Crystal; Symmetry; Case; Functional; Remark; Result
non-crystalline In–Ga–Zn oxide with [In]:[Ga]:[Zn] = 2:1:2; -; In atom (bonded to 5 O at 2.06 to 2.23 Å), pristine, quenched model 6; r²SCAN with semicore states; "such values missed their lab check, which had only other elements; a learned potential made the glass"; ¹¹⁵In C_Q -268 MHz
cyclo[CH₂CHCHCH₂CHCHCHCH]* on Rh(100); -; -; detailed balance with unit sticking on optB88-vdW//rev-vdW-DF2; the same calculation in rev-vdW-DF2 missed its lab check on binding energies; "log10(k_des/s⁻¹) at 200 °C -19.1; log10(k_des/s⁻¹) at 300 °C -12.5; log10(k_des/s⁻¹) at 400 °C -7.9"
MoPt2-type WPt₂; -; orientation-averaged, single crystal, diffuse surface scattering (p = 0); PBEsol + a Boltzmann size-effect model; "not checked against measurements; its bulk resistivity comes from a calculation that missed its lab check"; "295 K resistivity of a 5 nm-thick film 31.9 micro-ohm cm; 295 K resistivity of a 10 nm-thick film 25.6 micro-ohm cm; 295 K resistivity of a 20 nm-thick film 22.2 micro-ohm cm; 295 K resistivity of a 50 nm-thick film 20.3 micro-ohm cm"
one K atom on free-standing monolayer 1H-MoSe2 with a vacancy of one Mo and three of its Se neighbours (cut from the upper face); -; where it lands from above, in a periodic sheet of 77 atoms; r²SCAN+rVV10; -; "HOMO level, with the atom-side vacuum level as zero -4.55 eV; E_LUMO vs. vacuum level on the side with the atom -4.03 eV"
W; Im3̄m; periodically ordered alloy containing 1 Ti_W per 16 W lattice sites, W₁₅Ti cell in Pm-3m, no net charge, uniaxial-stress tension in [100], other stress components zero; r2SCAN meta-GGA; -; "true stress at 1% tensile strain 4.23 GPa; true stress at 2.5% tensile strain 10.1 GPa; true stress at 5% tensile strain 18.2 GPa; true stress at 7.5% tensile strain 24.2 GPa; true stress at 10% tensile strain 28.4 GPa; true stress at 12.5% tensile strain 31.5 GPa"
ordered Hf₀.₅Zr₀.₅O₂; Pc; pair made of a N-on-O substitution and an Al-on-Zr substitution (N_O–Al_Zr), polar orthorhombic phase, Hf and Zr in alternate (001) planes, charge +1, spin 1/2, on the O site with 1 Hf and 2 Zr at a mean 2.11 Å, about C1 symmetry, nucleus: Al with 4 O at 1.81 to 2.01 Å and 1 N at 1.93 Å, part of the defect, 1.93 Å from the atom with the most spin; DD-PBE0 on HSE06 geometries; the isotropic part lacks core polarization; "²⁷Al isotropic hyperfine coupling constant -32.4 MHz; axial part b of the aluminum-27 hyperfine interaction (A∥ = A_iso + 2b) 0.72 MHz"
4H-SiC; -; pair made of antisite Si on the C sublattice and an Al-on-Si substitution (Si_C–Al_Si), 4H polytype, charge 0, spin 1/2, on the quasi-cubic site of C and the quasi-cubic site of Si, about C3v symmetry, nucleus: Al with 3 C at 1.93 Å and 1 Si at 2.36 Å, part of the defect, 2.36 Å from the atom with the most spin; DD-PBE0 on HSE06 geometries; the isotropic part lacks core polarization; "²⁷Al isotropic hyperfine coupling constant -16.3 MHz; axial part b of the aluminum-27 hyperfine interaction (A∥ = A_iso + 2b) 17.3 MHz"
amorphous InGaZnO₄; -; "O atom (bonded to 3 In and 1 Ga; 3.23 Å from the defect) at an O vacancy with one H 2.3 Å away (charge -1; as H on metal; the missing O was bonded to 3 In and 1 Ga; the metals nearest to the vacant site are In at 1.9 Å, In at 1.9 Å, Ga at 2.1 Å, In at 2.6 Å and Ga at 3.6 Å)"; HSE06 on r²SCAN geometries; "such values missed their lab check; a learned potential made the glass; it may ionize in a larger cell; metals trap two of the electrons, and in HSE06 such forms are almost never as stable as charge +1"; electric quadrupole coupling constant C_Q of the O-17 nucleus 3.67 MHz
non-crystalline In–Ga–Zn oxide with [In]:[Ga]:[Zn] = 2:1:3; -; "O atom (bonded to 1 In and 3 Zn; 2.51 Å from the defect) at an O vacancy (charge 0; the missing O was bonded to 1 Ga and 2 Zn; nearest metals Ga at 1.4 Å, Zn at 1.5 Å, Zn at 2.1 Å, Zn at 3.1 Å and In at 3.5 Å)"; r2SCAN meta-GGA; "not checked against measurements; a learned potential made the glass; with the core hole its sign may differ"; "O 1s BE shift (initial state only) vs. mean O BE of the defect-free film 0.24 eV; initial-state chemical shift of the O 1s XPS binding energy from the same atom's defect-free value 0.31 eV"
activated complex through which RuHF₄ and AlH₃ exchange ligands in the gas phase to form RuH₂F₃ and AlH₂F; -; spin quartet; ωB97X-V; -; "breaking Ru–F bond length 2.36 Å; Mayer bond order for the Ru-F bond being cleaved 0.25; breaking Al–H bond length 1.87 Å; Mayer bond order for the Al-H bond being cleaved 0.28; Ru···H separation in the nascent bond 1.75 Å; MBO(Ru···H) for the bond being formed 0.65"
amorphous In-Zn-O with In:Zn = 1:3; -; "O atom (bonded to 4 Zn; 3.06 Å from the defect) at interstitial H (charge -1; as H on metal; nearest metals Zn at 1.6 Å, In at 1.9 Å, Zn at 2.4 Å, Zn at 3.1 Å and Zn at 3.4 Å)"; r2SCAN meta-GGA; "such values missed their lab check; a learned potential made the glass; usually not the lowest form at this charge"; "electric quadrupole coupling constant C_Q of the O-17 nucleus 1.33 MHz; electric-field-gradient (EFG) asymmetry η 0.49"
gaseous GaCl3(NH3); -; name: amminetrichlorogallium; binary-encounter-Bethe (BEB) theory on G0W0 levels//ωB97X-D3(BJ); not checked against measurements; "kiz (Maxwellian, Te = 2 eV) 3.3e-16 m³/s; kiz (Maxwellian, Te = 3 eV) 3.1e-15 m³/s; kiz (Maxwellian, Te = 5 eV) 2.2e-14 m³/s; kiz (Maxwellian, Te = 10 eV) 1.1e-13 m³/s"
wurtzite GaN; -; pair made of a Fe-on-Ga substitution and a B-on-Ga substitution (Fe_Ga–B_Ga), charge -1, spin 2, about C1 symmetry, nucleus: Ga with 4 N at 1.90 to 2.01 Å, 3.09 Å from the atom with the most spin; HSE06 hybrid DFT; the isotropic part lacks core polarization; "gallium-69 hyperfine parameter along the principal axis of weakest coupling 5.67 MHz; gallium-69 hyperfine parameter along the principal axis of second-strongest coupling 6.74 MHz; largest-magnitude principal value of the ⁶⁹Ga hyperfine tensor 7.82 MHz"
the (100) surface of polar orthorhombic (Pmn21) HfO2; -; with water at a chemical potential of -1.5 eV from a free molecule's energy at 0 K, lowest termination found; r²SCAN+rVV10; not checked against measurements; θ_H2O 5.1 H2O per nm²
cubic Sc₂O₃; -; pair made of a H interstitial defect and a Zr-on-Sc substitution (Hᵢ–Zr_Sc), charge 0, on the Sc site with 6 O at 2.08 to 2.16 Å, atom: Sc with 6 O at 2.07 to 2.22 Å and 1 H at 2.11 Å, 2.1 Å from the defect; r²SCAN ΔSCF; such values missed their lab check, which had only other elements; "scandium 2p core-electron binding energy minus its value at the same site in the defect-free lattice -0.06 eV; Sc 2p XPS chemical shift vs. the mean of all scandium sites in the defect-free crystal -0.09 eV; Sc 2p initial-state CLS vs. the equivalent site in defect-free bulk 0.11 eV; screening contribution to the Sc 2p binding-energy shift with respect to the corresponding site in the pristine crystal -0.17 eV"
corundum (Al₂O₃); -; C-on-Al substitution (C_Al), spin state with total moment 1 μB for defect charge -2 and 2 μB for defect charge -3; HSE06 hybrid DFT; "one charge is never the lowest (negative U); the spin is unsure"; "configuration-coordinate difference ΔQ between the q = -2 and q = -3 equilibrium geometries 2.24 amu^½ Å; max. atomic displacement, -2/-3 0.38 Å"
unsupported (001) nanosheet comprising 6 cationic layers of orthorhombic Pca21-ZrO₂; -; polar axis [001], 1×2 slab with 2 OH⁻ added to the positively poled face and 2 H⁺ to the negatively poled face, 1 Zr replaced by Ca and 1 O removed per 53 Å² cell, Ca in the outermost cation layer of the positively poled face; r²SCAN on r²SCAN+rVV10 geometries; "not checked against measurements; the doped film is only metastable; sensitive to the arrangement of H"; vacuum-level offset of the doped film minus that of the undoped film (positively polarized surface relative to negatively polarized surface) 0.85 eV
non-crystalline In–Ga–Zn oxide with [In]:[Ga]:[Zn] = 1:4:1; -; "In atom (with a share of the trapped electrons; neighbours O at 2.25, 2.30, 2.31, 2.40 and 2.64 Å; nearest metal Zn at 3.27 Å; 2.5 Å from the defect) at an O vacancy holding one H (charge -1; as H on metal; the missing O was bonded to 1 In, 1 Ga and 1 Zn; nearest metals Zn at 2.2 Å, Ga at 2.2 Å, In at 2.5 Å, Ga at 2.8 Å and Zn at 3.1 Å)"; LAK ΔSCF on r²SCAN geometries; "not checked against measurements; a learned potential made the glass; it may ionize in a larger cell; metals trap two of the electrons, and in HSE06 such forms are almost never as stable as charge +1; without the cell's charged background, about 0.2 eV higher per unit of positive charge"; In 3d binding energy relative to the average for indium in the defect-free film -1.35 eV
c-In₂O₃; -; pair made of a Mo-on-In substitution and a Ga-on-In substitution (Mo_In–Ga_In), lowest formation energy configuration for each q; HSE06 hybrid DFT; "its two charges lie on unlike sites or axes; not checked against measurements"; "double donor level (+2/+1) above Ev 2.45 eV; shift per unit pressure of the (+2/+1) defect level measured from the valence band edge, ET − EV -11 meV/GPa; linear pressure coefficient of E_CBM − ε(+2/+1) 48 meV/GPa"
hafnon (HfSiO₄); -; pair made of antisite Si on the Hf sublattice and a N-on-O substitution (Si_Hf–N_O), charge 0, spin 1/2, about Cs symmetry, nucleus: Hf with 7 O at 2.11 to 2.25 Å and 1 N at 2.41 Å, 2.41 Å from the atom with the most spin; HSE06 hybrid DFT; the isotropic part lacks core polarization; "smallest-magnitude principal value of the ¹⁷⁷Hf hyperfine tensor -12.4 MHz; intermediate-magnitude principal value of the ¹⁷⁷Hf hyperfine tensor -12.5 MHz; ¹⁷⁷Hf A-tensor eigenvalue of largest magnitude -14.5 MHz"
bare monoclinic ZrO2(-111); -; Cl atom (bonded to 3 F, and to O of the surface) of intact adsorbed ClF3, coverage 0.75 per nm²; r²SCAN ΔSCF on r²SCAN+rVV10 geometries; "not checked against measurements; at best metastable, as a reacted form is lower; less sure, as electrons probably drifted into a level that the hole pulls down"; "shift in Cl 2p3/2 core ionisation energy relative to chlorine attached to 3 F in ClF₃ gas -4.55 eV; final-state contribution to the Cl 2p3/2 core-level shift relative to Cl bonded to 3 F in gas-phase ClF₃ -3.32 eV"
β-Si₃N₄(0001) slab capped with 6.0 NH₂/nm² and 6.0 NH/nm²; -; "etch step (*N)SnF3 + HCl(g) → *NH + SnClF3(g) (HCl breaking the last Sn-N back bond; once the site has reacted with 2 HF; Sn in place of the reacting Si atom; the site also has a dative bond to *NH; the site also has a dative bond to *NH2), computational cell spanning 1.50 nm² in the surface plane"; r²SCAN+rVV10; "this method missed its lab check on barriers; a higher saddle may lie on the way; a proton is already shared or passed in the adsorbed state; the saddle covers only a later part of the step"; activation barrier relative to the adsorbed reactants 1.26 eV
B3 AlAs; -; Vac_Al-mediated In_Al diffusion, path: the lowest for long-range travel, charge -3; GGA-PBEsol; not checked against measurements; activation barrier for hopping 1.69 eV
unmodified RuAl (110) surface; -; ordered monolayer of the alkyne C10H18 (R-C≡CH → RCC* + ½ H2, R = octyl), areal density 5.32 nm⁻², 2-molecule supercell; rev-vdW-DF2; "this kind of calculation missed its lab check; r2SCAN+rVV10's magnetism here may be an artefact"; ML thickness (top atom of uncoated substrate to top atom of film, leaving out H) 12.0 Å